Simulation summary

polar Pca2_1 HfO₂(001) slab between two IrAl(110) electrodes held at the same potential, 8 cation planes thick, CsCl-type IrAl strained to fit the film, abrupt single-domain model, polarization counted from cubic fluorite, polarized from bottom to top, with one O moved from the film's outermost layer into the electrode at the bottom interface, one per 79 Å², neutral cell, planes counted from the interface that the polarization points away from | r2SCAN+rVV10 (remark: not checked against measurements) | shift of the local bands in cation layer 7 caused by the defect, measured from the Fermi energy: -0.01 eV | shift of the local bands in cation layer 8 caused by the defect, measured from the Fermi energy: 0.01 eV
the reaction CH2CH2C(O)CHCCCH* → CH2CH2CO* + CHCCCH* on Ir(100) | harmonic transition-state theory on r2SCAN+rVV10//rev-vdW-DF2 (remark: the same calculation in rev-vdW-DF2 missed its lab check on barriers; close to its periodic image, so may depend on the cell's size; the barrier may be too low, as DFT didn't follow the whole path) | log10 of the forward rate constant in s⁻¹ at 200 °C: 5.9 | log10 of the forward rate constant in s⁻¹ at 300 °C: 7.1 | log10 of the forward rate constant in s⁻¹ at 400 °C: 8.0 | log₁₀(k_−1/s⁻¹), reverse step, per site with θ = 1 for each reacting adsorbate, T = 300 °C: 1.6
Ni at the Mo(110)/Ru(0001) coincidence interface, substitution at the most open Mo site, coverage one solute per 1.05 nm², 15:16 surface-cell coincidence, twist 24.7°, Ru strained 3%/0.9% | r²SCAN (remark: not checked against measurements; an idealized interface, with no sites tried inside the Ru) | E_seg vs. substitutional solute in bulk Mo (E_seg < 0: segregation favored): -0.66 eV
4H-silicon carbide, pair made of Mg incorporated on the Si sublattice and interstitial C (Mg(Si)–Cᵢ), 4H polytype, charge state -1, point group Cs | RPBE at r2SCAN's lattice | C–C bond length at the defect: 1.291 angstrom
rearrangement of Hf(NH)I₄* into Hf(HI)NI₃* on the Hf/N termination of HfN(100) | r2SCAN+rVV10//rev-vdW-DF2 (remark: the same calculation in rev-vdW-DF2 missed its lab check; the path's real top is probably higher; only an estimate, as no saddle converged) | barrier height from the adsorbed reactant to the transition state: 2.19 eV
bare aluminum (111) substrate, band of the antisymmetric Mo-C stretch of C bonded to Mo and O (3 modes per cell) at the reacting site after the step Mo(CO)6 → Mo(CO)5* + CO*, computational cell 1.1 nm² in area | r2SCAN+rVV10 (remark: such values missed their lab check in r2SCAN+rVV10; the product may have lower forms) | harmonic band position averaged over modes with intensities as weights: 396 1/cm
gaseous Ir(hfac)(cod), name: (1,5-cyclooctadiene)(hexafluoroacetylacetonato)iridium | binary-encounter-Bethe (BEB) theory on G0W0 levels//ωB97X-D3(BJ) (remark: not checked against measurements) | 50 eV total electron ionisation (EI) cross-section: 42.3 Å² | 70 eV total electron ionisation (EI) cross-section: 46.1 Å² | 100 eV total electron ionisation (EI) cross-section: 46.2 Å² | 200 eV total electron ionisation (EI) cross-section: 38.5 Å² | 500 eV total electron ionisation (EI) cross-section: 23.6 Å² | 1000 eV total electron ionisation (EI) cross-section: 14.6 Å²
CH₃CH₂I* → CH₂CH₂I* + H* on Ru(0001) with 3.1 Me-amd per nm², 1.59 nm² cell, Me-amd: N,N'-dimethylacetamidinate | optB88-vdW//rev-vdW-DF2 (remark: the same calculation in rev-vdW-DF2 missed its lab check on clean surfaces' barriers; any barrier to entering the layer is left out; only an estimate, as no saddle converged; a reactant or product has no intact minimum; further bonds break past the saddle) | transition-state energy relative to the gas-phase reactant: 0.26 eV
cubic tantalum nitride (TaN) (Fm3̄m), suspended (111)-oriented film, 0.38 nm in thickness,, 3 atomic layers, Ta-terminated on both sides, T = 300 K, transport along [12̄1] | PBEsol + non-self-consistent spin-orbit coupling on rescaled r2SCAN geometries (remark: not checked against measurements) | width-normalized ballistic conductance at ΔEF = -0.2 eV: 4.86 G₀/nm | width-normalized ballistic conductance at ΔEF = -0.1 eV: 5.00 G₀/nm | width-normalized ballistic conductance at ΔEF = +0.1 eV: 5.47 G₀/nm | width-normalized ballistic conductance at ΔEF = +0.2 eV: 5.63 G₀/nm
monoclinic (P21/c) Hf0.25Zr0.75O2 with Sc on 12.5% of the cation sites and compensating vacancies on 3.12% of the O sites, stress-free, one quasi-random Zr21Hf7Sc4O62 cell | HSE06 on r2SCAN+rVV10 geometries (remark: not checked against measurements) | energy referenced to the polar Pca21 structure: -59.4 meV per formula unit
reaction RhCl3* + Si* → RhCl2* + SiCl* on Si-terminated MnP-type RhSi(011) (axes b < a < c) precovered with 12.6 Si per nm², slab area 1.58 × 10⁻¹⁴ cm² per cell | r2SCAN+rVV10//rev-vdW-DF2 (remark: the same calculation in rev-vdW-DF2 missed its lab check on clean surfaces' barriers; the surface itself rearranges; the layer rearranges into a higher form than its reference, and a lower one may exist; it may split as it lands; the barrier may be too high, as the path starts above the reactants' lowest state; the search may have missed a lower arrangement of the layer; further bonds break past the saddle) | ETS − EIS, with the reactants adsorbed separately as the initial state: 2.41 eV
a-In–Ga–Zn–O with cation ratio In:Ga:Zn = 1:4:1, O atom (neighbours Ga at 1.79 Å (which has 4 O), In at 2.09 Å (5 O), In at 2.14 Å (4 O); 2.48 Å from the defect) at interstitial H (charge -1; as H on metal; nearest metals In at 1.9 Å, In at 2.1 Å, Ga at 2.8 Å, In at 3.0 Å and Ga at 3.0 Å) | r²SCAN (remark: such values missed their lab check; a learned potential made the glass; usually not the lowest form at this charge) | ¹⁷O quadrupolar coupling constant C_Q: 5.33 MHz | asymmetry parameter η of the electric field gradient tensor: 0.43
OH-terminated wurtzite ZnO(0001) (5.6 bridging OH nm⁻²), band of the symmetric Mo-O stretch of O bonded to Mo and Zn (one mode per cell) at the reacting site after the step O-H* + MoO2Cl2 → O-MoO2Cl* + HCl, computational cell 1.1 nm² in area | rev-vdW-DF2 (remark: such values missed their lab check in r2SCAN+rVV10; the slab has an unscreened polarization field; the product may have lower forms) | ω_harm: 819 1/cm
aluminum nitride (AlN), pair made of Zn incorporated on the Al sublattice and Zr incorporated on the Al sublattice (Zn(Al)–Zr(Al)), charge -1, spin 1/2, about Cs symmetry, nucleus: Zr with 5 N at 1.99 to 2.70 Å, part of the defect and with the most spin | PBEsol on HSE06 geometries (remark: not checked against measurements) | quadrupole interaction constant eQV_zz/h for zirconium-91: -26.7 MHz
Al(CH₃)₂Cl_ads → Al(CH₃)Cl_ads + CH₃_ads on the Al/Co-terminated (110) face of CoAl (areal density of preadsorbed Co = 17.6 nm⁻²), slab area 0.91 × 10⁻¹⁴ cm² per cell | r2SCAN+rVV10//rev-vdW-DF2 (remark: the same calculation in rev-vdW-DF2 missed its lab check on clean surfaces' barriers; the energy of spin polarization is rev-vdW-DF2's; no saddle, as the path falls straight to the products; the slab's lower magnetic state isn't used; a reactant or product has no intact minimum; further bonds break past the saddle) | barrier along the proposed path, relative to the gas-phase reactant: -2.61 eV
aqueous [Ir(NH₃)₃(H₂O)₃]4+ complex, octahedral, one unpaired electron | ωB97M-V/SMD//B3LYP-D4 with 12 explicit outer waters (remark: a species often fell apart among outer waters) | total intrinsic atomic orbital (IAO) charge on the outer waters: 0.96 e
Be-doped 4H-SiC (P6₃mc, 1.3×10²¹ cm⁻³, 2.78% of Si sites substituted), uncharged dopants in a regular array, each on a hexagonal site next to 4 carbon atoms, r2SCAN lattice as before doping, 3m symmetry at the dopant, SOC ignored | LAK on r2SCAN geometries (remark: not checked against measurements; another form is close in energy, and other methods may prefer it) | depth of the Fermi level below the VBM (pristine host, same hole density, compensating jellium): 0.312 eV
α-antimony(III) telluride, Re incorporated on the Sb sublattice (Re(Sb)), optimal growth conditions for doping, Re at -0.07 eV and Sb at 0 eV on a chemical-potential scale where the pure elements are 0 | r2SCAN+rVV10 with HSE06 band edges (remark: an unsure finite-size correction; not checked against measurements) | formation energy in the 0 charge state with the Fermi level at the valence band maximum: 1.83 eV | formation energy in the -1 charge state with the Fermi level at the valence band maximum: 2.21 eV
amorphous In-Ga-Zn oxide (In:Ga:Zn = 4:1:1), O atom (bonded to 3 In; 2.54 Å from the defect) at an O vacancy with one H 2.5 Å away (charge -1; as H on metal; the missing O was bonded to 4 In; the metals nearest to the vacant site are In at 1.9 Å, In at 2.0 Å, In at 2.0 Å, In at 2.4 Å and In at 3.7 Å) | r²SCAN (remark: not checked against measurements; a learned potential made the glass; the structure isn't a minimum in HSE06; it may ionize in a larger cell; metals trap two of the electrons, and in HSE06 such forms are almost never as stable as charge +1; includes a lasting rearrangement of the glass; without the cell's charged background, about 0.2 eV higher per unit of positive charge; with the core hole its sign may differ) | initial-state oxygen 1s core-electron binding energy minus its mean value in the film without defects: -0.19 eV | change in the atom's initial-state O 1s binding energy on introducing the defect: 0.27 eV
amorphous gallium zinc oxide with an atomic Ga:Zn ratio of 1:5, Zn atom (with a share of the trapped electrons; neighbours O at 1.99, 2.01 and 2.09 Å; nearest metal Ga at 2.40 Å; 1.73 Å from the defect) at an O vacancy (charge 0; the missing O was bonded to 1 Ga and 3 Zn; nearest metals Ga at 1.4 Å, Zn at 1.7 Å, Zn at 2.0 Å, Zn at 2.3 Å and Zn at 3.4 Å) | HSE06 on r2SCAN geometries (remark: such values missed their lab check; a learned potential made the glass; the sign means little, as η is near 1) | C_Q (e²qQ/h) of ⁶⁷Zn: -16.5 MHz | asymmetry parameter η of the electric field gradient tensor: 0.88
H-covered Ge(100)-p(2×1) with all dimers doubly occupied (one H per dimer Ge), C atom (in CH3; bonded to 3 H, and to Ge of the surface) of reacted GaMe3 (split into C2H6Ga (on Ge) and CH3 (on Ge)), areal coverage of 0.78 per square nanometer | r2SCAN on r2SCAN+rVV10 geometries (remark: other products may be lower) | ground-state Bader charge of C: -0.44 e | Bader charge on core-ionised C, counting the hole's positive charge: -1.25 e | number of electrons gained by the adsorbate on core-hole formation from Bader analysis, which overestimates the charge transfer: 0.45
an O vacancy with added 2 H near the interface of orthorhombic Hf0.5Zr0.5O2(100) on amorphous SiO2, 5.9 Å into the orthorhombic Hf0.5Zr0.5O2 from interface 1 | HSE06 (remark: one site in one model; the passivant doesn't stay bonded at the defect) | net magnetic moment (spin only) in charge state +4: 0.00 μB
amorphous In-Ga-Zn oxide (In:Ga:Zn = 3:2:1), O atom (bonded to 4 In; 3.58 Å from the defect) at interstitial H (charge +1; as a hydroxyl; nearest metals Zn at 2.4 Å, In at 2.5 Å, Zn at 2.5 Å, Ga at 2.6 Å and Zn at 2.7 Å) | LAK on r2SCAN geometries (remark: such values missed their lab check; a learned potential made the glass; the sign means little, as η is near 1) | ¹⁷O quadrupolar coupling constant C_Q: 2.35 MHz
Si(111):H (one H per top Si atom) after exchange of 5.2 H per nm² for Cl, one impact of a neutral 25 eV Ar atom, normal incidence, aimed 0.1 Å from the highest Si atom, on a line passing 0.10 Å from an H 1.5 Å above the top and 0.10 Å from an Si at the top, slab at 0 K, depths below the host's highest atom, negative above it | r2SCAN molecular dynamics (remark: one trajectory, not a mean) | instantaneous depth of the bombarding particle 35.1 fs into the trajectory: -1.30 angstrom | instantaneous depth of the bombarding particle 46.5 fs into the trajectory: -0.70 angstrom | instantaneous depth of the bombarding particle 110 fs into the trajectory: 0.07 angstrom | instantaneous depth of the bombarding particle 193.6 fs into the trajectory: -0.26 angstrom | instantaneous depth of the bombarding particle 268.4 fs into the trajectory: -2.12 angstrom | instantaneous depth of the bombarding particle 308 fs into the trajectory: -3.41 angstrom